| Crystal | System | Method | Remark | Core-level O 1s binding energy (from the vacuum level of the adsorbate-free surface, calibrated to one measured line) [eV] | Core-level O 1s binding-energy shift (relative to the substrate's own line) [eV] |
|---|---|---|---|---|---|
| α-quartz SiO2(10-10) with 7.6 vicinal silanols per nm² | surface O atom (bonded to H and Si, and to Hf of the adsorbate; donating an H bond to Cl; level with the adsorbate-free surface's top heavy atom; one of 2 alike) beside the adsorbed product of the step O-H* + HfCl4 → O-HfCl3* + HCl, surface concentration Γ = 0.76 nm⁻² | HSE06 ΔSCF on r2SCAN+rVV10 geometries | its lab check passed, but had no case like this; the product may have lower forms | 538.95 | 0.86 |